Compound	Symmetry	System	Functional	Remark	Result
Ti₂MgCaO₆	Pmn2₁	-	HSE06 hybrid DFT	-	density 4.065 g/cm³; mean distance to the nearest neighbour 1.979 Å; lattice constant a 7.474 Å; lattice constant b 5.380 Å; lattice constant c 5.204 Å; mean distance from Ca to its 8 nearest neighbours 2.460 Å
Ag₄LaCa₂Ba	R-3m	neutral La-on-Ag antisite (LaAg) (next to 6 Ag, 3 Ba, 4 Ca and 1 La), 32-atom simulation cell	GGA-PBEsol	-	density of states within about 0.4 eV of the Fermi level 0.745 states/eV per atom
gallium(II) sulfide (GaS)	Pnnm	(001) surface, t_film = 10.9 Å	AM05	doubtful: it includes the strain energy of another functional's geometry	surface energy 0.57 J/m²
In3NSb2	I-4m2	-	r2SCAN meta-GGA	-	formation energy 0.11 eV per atom
PtSeTe	P2₁/m	neutral Pt-on-Te antisite (PtTe), 24-atom cell, μi = μi(pure element)	GGA-PBEsol	-	formation energy 1.06 eV
AgCu2SnSe4	I-42m	neutral Se vacancy, 32-atom cell, from the pure elements	r2SCAN meta-GGA	-	formation energy 1.58 eV
PdRu₂Hf₃(110) surface	P4/mmm	t_film = 9.0 Å	GGA-PBEsol	-	density of states within about 0.2 eV of the Fermi level 0.712 states/eV per atom
Hf2PtS3Se3	Cm	sheet, 2 layers	HISS	-	computed smallest direct gap 1.876 eV; hole mass (harmonic mean over directions) 0.323 m_e